Within PET-OMat-S (machine-learned potential), Co4Cu5Ni [P2/m] (-0.8% uniaxial strain along [100]) is found to have an energy relative to the unstrained cell of 0.404 meV/atom and a uniaxial stress, positive in tension of -1.408 GPa.
Within HSE06, RbCrS2O8 [P-3, no. 147] (+2.4% shear strain between [0001] and [1-100]) is found to have a mean distance to the nearest neighbour of 1.628 Å, a shortest distance from S to its first shell of neighbours of 1.439 Å and a longest distance from S to its first shell of neighbours of 1.473 Å.
TaRh3 [P6_3/mmc, no. 194] was studied in HSE06, where its energy of formation equals -0.8 eV/atom.
Within PBEsol, Ta3Nb4Fe [P4/mmm, no. 123] (spins alternating (100) planes) (remark: doubtful: differences from other cells or methods may come from unequal k-meshes, smearings or other settings) is found to have an energy relative to the ferromagnetic start of 48.47 meV per Fe atom.